First-principles data

1. Yb2MnH6 in Fm-3m: r2SCAN meta-GGA net magnetization 0.1 Bohr magnetons per atom
2. RaPaO3 in Pnma: r2SCAN meta-GGA net magnetization 0.0 Bohr magnetons per atom
3. Cu5Mn2O10 in P-1: r2SCAN+U net magnetization 0.0 Bohr magnetons per atom
4. La2IrGe2 in C2/m: r2SCAN meta-GGA net magnetization 0.0 Bohr magnetons per atom
5. Y3MgZn in Cmcm: r2SCAN meta-GGA net magnetization 0.0 Bohr magnetons per atom
6. CsUS3 in Pm-3m: r2SCAN+rVV10 net magnetization 0.0 Bohr magnetons per atom
7. FeRuIrGe in F-43m: r2SCAN meta-GGA net magnetization 1.1 Bohr magnetons per atom
8. Sc2Fe5CoB2 in P4/mbm: r2SCAN meta-GGA net magnetization 1.1 Bohr magnetons per atom
9. FeNiRhZn in F-43m: r2SCAN meta-GGA net magnetization 1.1 Bohr magnetons per atom
10. Sr2MnGe2O7 melilite: r2SCAN+U net magnetization 0.0 Bohr magnetons per atom
11. RbGdBeS3 in Cmcm: r2SCAN+rVV10 net magnetization 0.0 Bohr magnetons per atom
12. Ta2VPd9 in P4/mmm: r2SCAN meta-GGA net magnetization 0.0 Bohr magnetons per atom